TlUF₆ (R-3m, #166) | DFT-r2SCAN | formation energy: -3.39 eV/atom
LiSnF₃ (Cmc2₁, #36) | HSE06+D3 | formation energy: -2.61 eV/atom
Ti₂Ta₇O₉ (P4/mmm, #123) | DFT-PBE | formation energy: -2.11 eV/atom
Co₅Fe₄Ge₃O₁₆ (P-4m2, #115) | DFT-r2SCAN | formation energy: -1.49 eV/atom